Calculated properties

crystal & case & functional & remark & result \\
\hline
one Ta atom adsorbed on a freestanding 1H-MoS$_{2}$ monolayer bearing one upper-surface V_S, at 4% biaxial tension & at the transition state for crossing the sheet & r2SCAN+rVV10 & - & height above the sheet's mid-plane 0.04 Å; Bader charge of Ta 1.48 e; Hirshfeld moment of Ta 0.04 μB; net spin moment 1 μB; shortest Ta-S distance 2.38 Å; shortest Ta-Mo distance 2.51 Å \\
one Hf atom on free-standing monolayer 1H-MoTe2 with O in place of one Te of the upper face & at the transition state for passing through & r2SCAN+rVV10 & the top is a crossing of two electronic states & height above the sheet's mid-plane -3.05 Å; Bader charge of Hf 1.19 e; shortest Hf-Te distance 2.64 Å; shortest Hf-Mo distance 2.98 Å; deformation energy of the sheet 1.19 eV \\
one Ar atom on free-standing monolayer 1H-MoS2 with a vacancy of one Mo and three of its S neighbours (cut from the upper face) & at the top of the permeation barrier & r2SCAN+rVV10 & the defect has reconstructed, with an atom moved to another site & height above the sheet's mid-plane -0.24 Å; lateral distance from the defect's centre 0.44 Å; Bader charge of Ar -0.06 e; shortest distance from the guest Ar to the sheet's S 2.88 Å; shortest distance from the guest Ar to the sheet's Mo 2.97 Å; widening of the opening (mean in-plane move of the nearest S atoms away from the guest) 0.63 Å \\
one vanadium atom on an unsupported 1T-phase PtS$_{2}$ monolayer with one sulfur vacancy on the upper side & where the adatom comes to rest after approaching the upper face & r2SCAN+rVV10 & this method missed its lab check & height above the sheet's mid-plane 1.16 Å \\